Simulation summary

r²SCAN shifted to the HSE06 gap run on neptunium sulfide (Np₃S₅) (Pnma) finished: refractive index at 589 nm (along a) = 2.94, refractive index at 589 nm (along b) = 2.97, refractive index at 589 nm (along c) = 3.14
r²SCAN shifted to the HSE06 gap run on ordered Mg₀.₅Zn₀.₅S (Pmn2₁) finished: refractive index at 589 nm (along a) = 2.19, refractive index at 589 nm (along b) = 2.18, refractive index at 589 nm (along c) = 2.20
r²SCAN shifted to the HSE06 gap run on Al₂(PO₄)(OH)₃ (C2/m) finished: refractive index at 589 nm (along b) = 1.55, refractive index at 589 nm (along a) = 1.56, refractive index at 589 nm (perpendicular to the ab plane) = 1.57 [experimental value: refractive index = 1.576 (augelite, at 589 nm, single listed value)]
r²SCAN+rVV10 shifted to the HSE06 gap run on C4H3CuI2N2 (P212121) finished: refractive index at 589 nm (along a) = 1.96, refractive index at 589 nm (along b) = 2.38, refractive index at 589 nm (along c) = 2.10
r²SCAN shifted to the HSE06 gap run on strontium nickel protactinium sulfide (SrNiPaS₃) (Cmcm) finished: refractive index at 589 nm (along a) = 2.60, refractive index at 589 nm (along b) = 3.05, refractive index at 589 nm (along c) = 4.44
r²SCAN shifted to the HSE06 gap run on LiTi₂(AsO₄)₃ (R-3c) finished: refractive index at 589 nm (across c) = 1.91, refractive index at 589 nm (along c) = 1.89
r²SCAN+rVV10 shifted to the HSE06 gap run on C₇H₇BrSe (Pna2₁) finished: refractive index at 589 nm (along a) = 1.92, refractive index at 589 nm (along b) = 1.70, refractive index at 589 nm (along c) = 2.15
r²SCAN shifted to the HSE06 gap run on K₄Ge₂O[B₄O₈(OH)]₂ (C2/c) finished: refractive index at 589 nm (at 30° from a) = 1.56, refractive index at 589 nm (at 32° from c) = 1.58, refractive index at 589 nm (along b) = 1.60
r²SCAN+U+rVV10 shifted to the HSE06 gap run on potassium thallium vanadium chloride (KTl₂VCl₆) (R-3) finished: refractive index at 589 nm (across c) = 1.91, refractive index at 589 nm (along c) = 1.93
r²SCAN shifted to the HSE06 gap + spin-orbit coupling run on potassium lead lanthanum bromide (KPbLaBr₆) (P-31c) finished: refractive index at 589 nm (across c) = 1.91, refractive index at 589 nm (along c) = 1.86
r²SCAN+rVV10 shifted to the HSE06 gap run on C₉H₁₂N₂O₂S (P2₁) finished: refractive index at 589 nm (along b) = 1.69, refractive index at 589 nm (at 21° from a) = 1.69, refractive index at 589 nm (at 31° from c) = 1.81
r²SCAN shifted to the HSE06 gap run on RbLiP₂O₆ (Fdd2) finished: refractive index at 589 nm (along a) = 1.54, refractive index at 589 nm (along b) = 1.54, refractive index at 589 nm (along c) = 1.53
r²SCAN+rVV10 shifted to the HSE06 gap run on C12H14N2OS (P-1) finished: refractive index at 589 nm (at 39° from c) = 1.70, refractive index at 589 nm (at 38° from a) = 1.78, refractive index at 589 nm (at 29° from b) = 1.98
r²SCAN+rVV10 shifted to the HSE06 gap run on bismuth indium selenide (BiInSe) (Pnma) finished: refractive index at 589 nm (along a) = 4.76, refractive index at 589 nm (along b) = 4.36, refractive index at 589 nm (along c) = 4.03
r²SCAN shifted to the HSE06 gap run on EuMnOS (P6₃mc) finished: refractive index at 589 nm (across c) = 2.52, refractive index at 589 nm (along c) = 2.90
r²SCAN shifted to the HSE06 gap run on Na₂PSeS₂ (C2/m) finished: refractive index at 589 nm (at 27° from c) = 2.06, refractive index at 589 nm (along b) = 2.22, refractive index at 589 nm (at 12° from a) = 2.22
r²SCAN+rVV10 shifted to the HSE06 gap run on ordered Mg₀.₅Cd₀.₅Te (Cm) finished: refractive index at 589 nm (at 4° from a) = 2.68, refractive index at 589 nm (nearly perpendicular to the ab plane) = 2.69, refractive index at 589 nm (along b) = 2.70
r²SCAN+U shifted to the HSE06 gap run on LaCeO₂Cl₂ (P4mm) finished: refractive index at 589 nm (across c) = 1.96, refractive index at 589 nm (along c) = 1.93
r²SCAN shifted to the HSE06 gap run on Mg2GaTaN4 (Pmn21) finished: refractive index at 589 nm (along a) = 2.30, refractive index at 589 nm (along b) = 2.23, refractive index at 589 nm (along c) = 2.32
r²SCAN shifted to the HSE06 gap run on strontium silver plutonium fluoride (SrAg₂PuF₈) (Pmmm) finished: refractive index at 589 nm (along a) = 1.67, refractive index at 589 nm (along b) = 1.73, refractive index at 589 nm (along c) = 1.71
r²SCAN+rVV10 shifted to the HSE06 gap run on Ni2In-type dirubidium sulfide finished: refractive index at 589 nm (across c) = 2.00, refractive index at 589 nm (along c) = 1.95
r²SCAN+U shifted to the HSE06 gap run on thallium copper nickel fluoride (Tl₂CuNiF₆) (P4/mmm) finished: refractive index at 589 nm (across c) = 2.07, refractive index at 589 nm (along c) = 1.84
r²SCAN+rVV10 shifted to the HSE06 gap run on KSnCl₂F (P2₁/m) finished: refractive index at 589 nm (at 35° from c) = 1.86, refractive index at 589 nm (at 18° from a) = 2.00, refractive index at 589 nm (along b) = 2.11
r²SCAN shifted to the HSE06 gap run on K₂Na₂Gd₄Nb₂O₁₃ (C2/c) finished: refractive index at 589 nm (at 57° from c) = 1.92, refractive index at 589 nm (at 30° from a) = 1.93, refractive index at 589 nm (along b) = 1.94